Q: What does sX-LDA give for a (11-20) slab of CaAlAsO [P63mc, No. 186] (3.9 Å thick)?
A: The CBM depth below vacuum is 2.70 eV.

Task: estimate the WC result for a (11-20) slab of KAuCl2 [P63/mmc, No. 194] (5.0 Å thick).
Answer: CBM depth below vacuum 1.87 eV

Task: estimate the r²SCAN result for a (1 1 0) slab of Pb4SnSSe4 [C2/m, No. 12] (8.1 Å thick).
Answer: CBM depth below vacuum 3.56 eV

Task: estimate the GGA-PBEsol result for a (0 1 0) slab of TlHgCl3 [Pnma, No. 62] (8.6 Å thick).
Answer: CBM depth below vacuum 3.86 eV

Q: What does EV93 give for a (0 1 0) slab of LaYO4 [Cm, No. 8] (7.9 Å thick)?
A: The CBM depth below vacuum is 1.35 eV.

Task: estimate the GGA-PBEsol result for the (001) surface of LiPoO2Br [P21/m] (21.5 Å film).
Answer: CBM depth below vacuum 4.05 eV

Task: estimate the rVV10 result for a 2D sheet of Hf3Ti2S4Se6 [Cm, No. 8] (N = 2 layers).
Answer: CBM depth below vacuum 5.52 eV

Task: estimate the GGA-PBEsol result for a (0 1 0) slab of ordered Ga0.5Al0.5N [Pna21, No. 33] (9.4 Å thick).
Answer: CBM depth below vacuum 3.48 eV